Calculated properties

With r²SCAN, we obtain for an O atom (bonded to 2 In and 1 Ga; 2.40 Å from the defect) at an O vacancy holding one H (charge -1; as H on metal; the missing O was bonded to 1 In, 2 Ga and 1 Zn; nearest metals Ga at 1.8 Å, In at 2.0 Å, In at 2.2 Å, Zn at 2.5 Å and In at 3.2 Å) in amorphous phase of In-Ga-Zn-O with 1:2:1 cation stoichiometry (remark: not checked against measurements; a learned potential made the glass; the structure isn't a minimum in HSE06; metals trap two of the electrons, and in HSE06 such forms are almost never as stable as charge +1; without the cell's charged background, about 0.2 eV higher per unit of positive charge; with the core hole its sign may differ) an initial-state O 1s core-level binding energy shift relative to the O average in the defect-free film of -0.65 eV and an initial-state O 1s core-level binding energy shift relative to the same atom in the defect-free structure of -0.27 eV.
Calculations on an O atom (bonded to 2 In and 1 Zn; 3.81 Å from the defect) at interstitial H (charge +1; as a hydroxyl; nearest metals Ga at 2.5 Å, Ga at 2.6 Å, Zn at 2.6 Å, In at 2.7 Å and Ga at 2.9 Å) in low-density non-crystalline InGaZnO₄ (mass density 5.24 g/cm³) with r²SCAN (remark: not checked against measurements; a learned potential made the glass; without the cell's charged background, about 0.2 eV higher per unit of positive charge; with the core hole its sign may differ) yield an initial-state O 1s core-level binding energy shift relative to the O average in the defect-free film of -0.27 eV and an initial-state O 1s core-level binding energy shift relative to the same atom in the defect-free structure of -0.01 eV.
With r²SCAN, we obtain for an O atom (bonded to 1 In and 3 Zn; 3.45 Å from the defect) at interstitial H (charge -1; as H on metal; nearest metals Zn at 1.7 Å, Zn at 1.7 Å, Zn at 2.6 Å, In at 3.0 Å and Zn at 3.1 Å) in amorphous In-Zn oxide (In:Zn = 1:3) (remark: not checked against measurements; a learned potential made the glass; usually not the lowest form at this charge; includes a lasting rearrangement of the glass; without the cell's charged background, about 0.2 eV higher per unit of positive charge; with the core hole its sign may differ) an initial-state O 1s core-level binding energy shift relative to the O average in the defect-free film of 0.04 eV and an initial-state O 1s core-level binding energy shift relative to the same atom in the defect-free structure of 0.02 eV.
Calculations on an O atom (bonded to 2 In and 2 Zn; 2.54 Å from the defect) at an O vacancy (charge 0; the missing O was bonded to 2 In and 1 Zn; nearest metals In at 2.0 Å, Zn at 2.1 Å, In at 2.6 Å, In at 2.7 Å and Ga at 3.4 Å) in amorphous phase of In-Ga-Zn-O with 3:1:1 cation stoichiometry with r²SCAN (remark: not checked against measurements; a learned potential made the glass; it may ionize in a larger cell; with the core hole its sign may differ) yield an initial-state O 1s core-level binding energy shift relative to the O average in the defect-free film of 0.71 eV and an initial-state O 1s core-level binding energy shift relative to the same atom in the defect-free structure of 0.25 eV.
Calculations on an O atom (bonded to 1 In and 2 Ga; 3.79 Å from the defect) at interstitial H (charge -1; as a hydroxyl; nearest metals Ga at 2.5 Å, In at 2.7 Å, Ga at 2.8 Å, In at 3.1 Å and Ga at 3.3 Å) in amorphous indium-gallium oxide (1:1 In:Ga) with r²SCAN (remark: not checked against measurements; a learned potential made the glass; it may ionize in a larger cell; metals trap two of the electrons, and in HSE06 such forms are almost never as stable as charge +1; includes a lasting rearrangement of the glass; without the cell's charged background, about 0.2 eV higher per unit of positive charge; with the core hole its sign may differ) yield an initial-state O 1s core-level binding energy shift relative to the O average in the defect-free film of 0.24 eV and an initial-state O 1s core-level binding energy shift relative to the same atom in the defect-free structure of 0.05 eV.
Calculations on an O atom (bonded to 2 In and 2 Zn; 2.93 Å from the defect) at interstitial H (charge -1; as H on metal; nearest metals Zn at 1.7 Å, In at 1.9 Å, Zn at 2.5 Å, In at 2.9 Å and Zn at 3.2 Å) in amorphous phase of In-Ga-Zn-O with 1:1:4 cation stoichiometry with r²SCAN (remark: not checked against measurements; a learned potential made the glass; usually not the lowest form at this charge; without the cell's charged background, about 0.2 eV higher per unit of positive charge; with the core hole its sign may differ) yield an initial-state O 1s core-level binding energy shift relative to the O average in the defect-free film of -0.57 eV and an initial-state O 1s core-level binding energy shift relative to the same atom in the defect-free structure of -0.20 eV.
Calculations on an O atom (bonded to 3 In and 1 Zn; 3.53 Å from the defect) at an O vacancy holding one H (charge +1; as H on metal; the missing O was bonded to 1 In, 1 Ga and 2 Zn; nearest metals Zn at 2.0 Å, Zn at 2.0 Å, In at 2.2 Å, Ga at 2.5 Å and Zn at 3.4 Å) in amorphous phase of In-Ga-Zn-O with 1:1:2 cation stoichiometry with r²SCAN (remark: not checked against measurements; a learned potential made the glass; without the cell's charged background, about 0.2 eV higher per unit of positive charge; with the core hole its sign may differ) yield an initial-state O 1s core-level binding energy shift relative to the O average in the defect-free film of 0.58 eV and an initial-state O 1s core-level binding energy shift relative to the same atom in the defect-free structure of 0.25 eV.
Calculations on an O atom (bonded to 1 Ga and 2 Zn; 3.32 Å from the defect) at interstitial H (charge -1; as a hydroxyl; nearest metals Zn at 2.5 Å, Zn at 2.6 Å, In at 2.6 Å, In at 2.8 Å and Ga at 2.8 Å) in amorphous In-Ga-Zn oxide (In:Ga:Zn = 2:1:1) with r²SCAN (remark: not checked against measurements; a learned potential made the glass; metals trap two of the electrons, and in HSE06 such forms are almost never as stable as charge +1; includes a lasting rearrangement of the glass; without the cell's charged background, about 0.2 eV higher per unit of positive charge; with the core hole its sign may differ) yield an initial-state O 1s core-level binding energy shift relative to the O average in the defect-free film of -0.49 eV and an initial-state O 1s core-level binding energy shift relative to the same atom in the defect-free structure of -0.16 eV.
Calculations on an O atom (bonded to 2 In and 1 Zn; 2.96 Å from the defect) at interstitial H (charge -1; as H on metal; nearest metals Zn at 1.6 Å, In at 2.1 Å, Ga at 2.7 Å, In at 2.8 Å and In at 3.3 Å) in amorphous phase of In-Ga-Zn-O with 2:2:1 cation stoichiometry with r²SCAN (remark: not checked against measurements; a learned potential made the glass; usually not the lowest form at this charge; includes a lasting rearrangement of the glass; without the cell's charged background, about 0.2 eV higher per unit of positive charge; with the core hole its sign may differ) yield an initial-state O 1s core-level binding energy shift relative to the O average in the defect-free film of -0.31 eV and an initial-state O 1s core-level binding energy shift relative to the same atom in the defect-free structure of -0.06 eV.
With r²SCAN, we obtain for an O atom (bonded to 3 Ga; 2.71 Å from the defect) at interstitial H (charge -1; as H on metal; nearest metals Ga at 1.6 Å, Ga at 2.6 Å, Ga at 3.1 Å, Ga at 3.2 Å and Ga at 3.3 Å) in amorphous indium-gallium oxide (1:5 In:Ga) (remark: not checked against measurements; a learned potential made the glass; usually not the lowest form at this charge; without the cell's charged background, about 0.2 eV higher per unit of positive charge; with the core hole its sign may differ) an initial-state O 1s core-level binding energy shift relative to the O average in the defect-free film of -0.43 eV and an initial-state O 1s core-level binding energy shift relative to the same atom in the defect-free structure of -0.21 eV.
With r²SCAN, we obtain for an O atom (bonded to 1 In, 1 Ga and 2 Zn; 2.82 Å from the defect) at interstitial H (charge +1; as a hydroxyl; nearest metals Zn at 2.5 Å, Zn at 2.5 Å, In at 2.7 Å, Zn at 2.7 Å and In at 3.0 Å) in amorphous In-Ga-Zn oxide (In:Ga:Zn = 2:1:3) (remark: not checked against measurements; a learned potential made the glass; without the cell's charged background, about 0.2 eV higher per unit of positive charge; with the core hole its sign may differ) an initial-state O 1s core-level binding energy shift relative to the O average in the defect-free film of 0.52 eV and an initial-state O 1s core-level binding energy shift relative to the same atom in the defect-free structure of 0.04 eV.
Calculations on an O atom (bonded to 1 Ga and 2 Zn; 2.69 Å from the defect) at an O vacancy holding one H (charge -1; as H on metal; the missing O was bonded to 2 Ga and 2 Zn; nearest metals Ga at 1.3 Å, Zn at 1.8 Å, Zn at 2.1 Å, Zn at 3.2 Å and Zn at 3.4 Å) in amorphous gallium-zinc oxide (1:1 Ga:Zn) with r²SCAN (remark: not checked against measurements; a learned potential made the glass; metals trap two of the electrons, and in HSE06 such forms are almost never as stable as charge +1; without the cell's charged background, about 0.2 eV higher per unit of positive charge; with the core hole its sign may differ) yield an initial-state O 1s core-level binding energy shift relative to the O average in the defect-free film of -0.67 eV and an initial-state O 1s core-level binding energy shift relative to the same atom in the defect-free structure of -0.38 eV.
With r²SCAN, we obtain for an O atom (bonded to 1 Ga and 2 Zn; 3.46 Å from the defect) at interstitial H (charge +1; as a hydroxyl; nearest metals Zn at 2.5 Å, Zn at 2.7 Å, Zn at 2.8 Å, Ga at 2.8 Å and Ga at 3.1 Å) in amorphous gallium-zinc oxide (1:2 Ga:Zn) (remark: not checked against measurements; a learned potential made the glass; includes a lasting rearrangement of the glass; without the cell's charged background, about 0.2 eV higher per unit of positive charge; with the core hole its sign may differ) an initial-state O 1s core-level binding energy shift relative to the O average in the defect-free film of -0.26 eV and an initial-state O 1s core-level binding energy shift relative to the same atom in the defect-free structure of -0.05 eV.
Calculations on an O atom (bonded to 2 In and 2 Zn; 2.80 Å from the defect) at interstitial H (charge -1; as H on metal; nearest metals Zn at 1.7 Å, Zn at 1.8 Å, In at 2.4 Å, In at 3.2 Å and Ga at 3.2 Å) in amorphous phase of In-Ga-Zn-O with 4:2:3 cation stoichiometry with r²SCAN (remark: not checked against measurements; a learned potential made the glass; usually not the lowest form at this charge; includes a lasting rearrangement of the glass; without the cell's charged background, about 0.2 eV higher per unit of positive charge; with the core hole its sign may differ) yield an initial-state O 1s core-level binding energy shift relative to the O average in the defect-free film of 0.50 eV and an initial-state O 1s core-level binding energy shift relative to the same atom in the defect-free structure of 0.15 eV.
Calculations on an O atom (bonded to 2 In and 1 Zn; 3.83 Å from the defect) at interstitial H (charge -1; as H on metal; nearest metals Zn at 1.7 Å, Zn at 1.7 Å, In at 2.7 Å, In at 3.2 Å and Zn at 3.4 Å) in amorphous phase of In-Ga-Zn-O with 2:1:2 cation stoichiometry with r²SCAN (remark: not checked against measurements; a learned potential made the glass; usually not the lowest form at this charge; without the cell's charged background, about 0.2 eV higher per unit of positive charge; with the core hole its sign may differ) yield an initial-state O 1s core-level binding energy shift relative to the O average in the defect-free film of -0.56 eV and an initial-state O 1s core-level binding energy shift relative to the same atom in the defect-free structure of -0.02 eV.
Calculations on an O atom (bonded to 3 Ga; to 4 Ga without the defect; 3.00 Å from the defect) at an O vacancy (charge +2; the missing O was bonded to 2 Ga; nearest metals Ga at 2.4 Å, Ga at 2.7 Å, Ga at 3.0 Å, Ga at 3.3 Å and Ga at 3.5 Å) in non-crystalline Ga₂O₃ with r²SCAN (remark: not checked against measurements; a learned potential made the glass; without the cell's charged background, about 0.2 eV higher per unit of positive charge; with the core hole its sign may differ) yield an initial-state O 1s core-level binding energy shift relative to the O average in the defect-free film of 1.05 eV and an initial-state O 1s core-level binding energy shift relative to the same atom in the defect-free structure of 0.36 eV.
With r²SCAN, we obtain for an O atom (neighbours Ga at 1.83 Å (which has 4 O), Ga at 1.88 Å (4 O), Zn at 2.02 Å (4 O)) in amorphous phase of In-Ga-Zn-O with 1:3:2 cation stoichiometry (non-defective cell, melt-quench realization 5) (remark: not checked against measurements; a learned potential made the glass) an initial-state O 1s core-level binding energy shift relative to the O average in the defect-free film of -0.26 eV.
With r²SCAN, we obtain for an O atom (bonded to 2 Ga and 2 Zn; 2.98 Å from the defect) at an O vacancy holding one H (charge -1; as H on metal; the missing O was bonded to 3 Ga; nearest metals Ga at 1.8 Å, Ga at 2.4 Å, Ga at 2.5 Å, Ga at 2.6 Å and Zn at 3.0 Å) in amorphous Ga-Zn oxide (Ga:Zn = 2:1) (remark: not checked against measurements; a learned potential made the glass; metals trap two of the electrons, and in HSE06 such forms are almost never as stable as charge +1; without the cell's charged background, about 0.2 eV higher per unit of positive charge; with the core hole its sign may differ) an initial-state O 1s core-level binding energy shift relative to the O average in the defect-free film of -0.06 eV and an initial-state O 1s core-level binding energy shift relative to the same atom in the defect-free structure of -0.15 eV.
Calculations on an O atom (bonded to 4 In; 3.17 Å from the defect) at interstitial H (charge +1; as a hydroxyl; nearest metals In at 2.5 Å, In at 2.6 Å, In at 2.8 Å, In at 2.9 Å and In at 2.9 Å) in amorphous indium-gallium oxide (3:1 In:Ga) with r²SCAN (remark: not checked against measurements; a learned potential made the glass; without the cell's charged background, about 0.2 eV higher per unit of positive charge; with the core hole its sign may differ) yield an initial-state O 1s core-level binding energy shift relative to the O average in the defect-free film of 0.28 eV and an initial-state O 1s core-level binding energy shift relative to the same atom in the defect-free structure of 0.13 eV.
With r²SCAN, we obtain for an O atom (bonded to 2 In and 2 Zn; 3.56 Å from the defect) at an O vacancy holding two H (charge +2; as one H on metal and a hydroxyl; the missing O was bonded to 3 In and 1 Zn; nearest metals In at 1.9 Å, In at 2.3 Å, Zn at 2.6 Å, In at 2.8 Å and In at 3.4 Å) in amorphous phase of In-Ga-Zn-O with 10:1:1 cation stoichiometry (remark: not checked against measurements; a learned potential made the glass; without the cell's charged background, about 0.2 eV higher per unit of positive charge; with the core hole its sign may differ) an initial-state O 1s core-level binding energy shift relative to the O average in the defect-free film of -0.01 eV and an initial-state O 1s core-level binding energy shift relative to the same atom in the defect-free structure of 0.00 eV.
With r²SCAN, we obtain for an O atom (bonded to 4 Zn; 3.62 Å from the defect) at an O vacancy (charge +2; the missing O was bonded to 1 Ga and 3 Zn; nearest metals Zn at 1.9 Å, Zn at 2.4 Å, Ga at 2.8 Å, Zn at 3.0 Å and Zn at 3.1 Å) in amorphous phase of In-Ga-Zn-O with 1:3:6 cation stoichiometry (remark: not checked against measurements; a learned potential made the glass; without the cell's charged background, about 0.2 eV higher per unit of positive charge; with the core hole its sign may differ) an initial-state O 1s core-level binding energy shift relative to the O average in the defect-free film of 0.01 eV and an initial-state O 1s core-level binding energy shift relative to the same atom in the defect-free structure of 0.22 eV.